DFT results

r2SCAN predicts that Ca2MnPt3Ga4 in P-4m2 has a Bader partial charge averaged over Ca sites of 1.44 e, a Bader partial charge averaged over Mn sites of 0.54 e, a Bader partial charge averaged over Pt sites of -1.48 e and a Bader partial charge averaged over Ga sites of 0.26 e.
r2SCAN gives NaZnGaF$_{6}$ (sodium zinc gallium fluoride) in #163 a Bader partial charge averaged over Na sites of 0.92 e, a Bader partial charge averaged over Zn sites of 1.51 e, a Bader partial charge averaged over Ga sites of 2.19 e and a Bader partial charge averaged over F sites of -0.77 e.
r²SCAN+rVV10 predicts that B1 caesium chloride has a Bader partial charge averaged over Cs sites of 0.85 e and a Bader partial charge averaged over Cl sites of -0.85 e.
r2SCAN gives MnTi$_{5}$Se$_{10}$ (manganese titanium selenide) in #2 a Bader partial charge averaged over Mn sites of 1.16 e, a Bader partial charge averaged over Ti sites of 1.68 e and a Bader partial charge averaged over Se sites of -0.95 e.